First-principles data

formula; functional; remark; result
gas-phase reaction PH2(OMe) → PH3 + HCHO; PBE0-D3(BJ); -; "imaginary frequency of the transition state (absolute value) 1074 cm⁻¹; TS C-H bond distance (cleaving bond) 1.950 Å; TS P-O bond distance (cleaving bond) 1.573 Å; P-H distance of the forming bond at the TS 1.438 Å"
gas-phase reaction AlCl3 + HF → AlFCl2 + HCl; PBE0-D3(BJ); -; "imaginary frequency of the transition state (absolute value) 592 cm⁻¹; TS F-H bond distance (cleaving bond) 1.256 Å; TS Al-Cl bond distance (cleaving bond) 2.313 Å; Cl-H distance of the forming bond at the TS 1.488 Å; Al-F distance of the forming bond at the TS 1.773 Å"
the gas-phase reaction Si2H6 → SiH(SiH3) + H2; PBE0-D3(BJ); -; "imaginary frequency of the transition state (absolute value) 949 cm⁻¹; shortest Si-H distance in the transition state (breaking bond) 1.549 Å; longest Si-H distance in the transition state (breaking bond) 1.635 Å; TS H-H distance (new bond) 1.110 Å"
gas-phase reaction GeH3(NMe2) → GeH2 + HNMe2; PBE0-D3(BJ); -; "imaginary frequency of the transition state (absolute value) 1474 cm⁻¹; TS Ge-H bond distance (cleaving bond) 1.616 Å; TS Ge-N bond distance (cleaving bond) 1.993 Å; N-H distance of the forming bond at the TS 1.505 Å"
gas-phase reaction Ti(NMe2)3(OEt) → Ti(NMe2)3(OH) + C2H4; PBE0-D3(BJ); -; "imaginary frequency of the transition state (absolute value) 1836 cm⁻¹; TS C-H bond distance (cleaving bond) 1.485 Å; TS O-C bond distance (cleaving bond) 1.770 Å; O-H distance of the forming bond at the TS 1.187 Å"
gas-phase reaction Mn(EtCp)2 + NH3 → Mn(EtCp)(NH2) + EtCpH; PBE0-D3(BJ); a ground state's spin is unsure; "imaginary frequency of the transition state (absolute value) 980 cm⁻¹; TS N-H bond distance (cleaving bond) 1.459 Å; TS Mn-C bond distance (cleaving bond) 2.974 Å; C-H distance of the forming bond at the TS 1.262 Å; Mn-N distance of the forming bond at the TS 1.955 Å"
gas-phase reaction In(OEt)3 + H2S → In(OEt)2(SH) + EtOH; PBE0-D3(BJ); -; "imaginary frequency of the transition state (absolute value) 179 cm⁻¹; TS S-H bond distance (cleaving bond) 1.440 Å; TS In-O bond distance (cleaving bond) 2.070 Å; O-H distance of the forming bond at the TS 1.570 Å; In-S distance of the forming bond at the TS 2.676 Å"
the gas-phase reaction HfCpEt3 → HfCpHEt2 + C2H4; ωB97M-V; -; "imaginary frequency of the transition state (absolute value) 210 cm⁻¹; TS C-H bond distance (cleaving bond) 1.902 Å; TS Hf-C bond distance (cleaving bond) 2.543 Å; Hf-H distance of the forming bond at the TS 1.885 Å"
the gas-phase reaction ZnH(OEt) → ZnH(OH) + C2H4; PBE0-D3(BJ); -; "imaginary frequency of the transition state (absolute value) 1626 cm⁻¹; TS C-H bond distance (cleaving bond) 1.533 Å; TS O-C bond distance (cleaving bond) 1.709 Å; O-H distance of the forming bond at the TS 1.152 Å"
gas-phase reaction Be(NEt2)2 → Be(NHEt)(NEt2) + C2H4; PBE0-D3(BJ); -; "imaginary frequency of the transition state (absolute value) 679 cm⁻¹; TS C-H bond distance (cleaving bond) 1.786 Å; TS N-C bond distance (cleaving bond) 1.564 Å; N-H distance of the forming bond at the TS 1.119 Å"
gas-phase reaction AlH2Ph → AlH + C6H6; PBE0-D3(BJ); -; "imaginary frequency of the transition state (absolute value) 1236 cm⁻¹; TS Al-H bond distance (cleaving bond) 1.611 Å; TS Al-C bond distance (cleaving bond) 2.110 Å; C-H distance of the forming bond at the TS 1.624 Å"
gas-phase reaction SnMe(NMe2)3 + NH3 → Sn(NH2)(NMe2)3 + CH4; PBE0-D3(BJ); -; "imaginary frequency of the transition state (absolute value) 1470 cm⁻¹; TS N-H bond distance (cleaving bond) 1.243 Å; TS Sn-C bond distance (cleaving bond) 2.618 Å; C-H distance of the forming bond at the TS 1.470 Å; Sn-N distance of the forming bond at the TS 2.178 Å"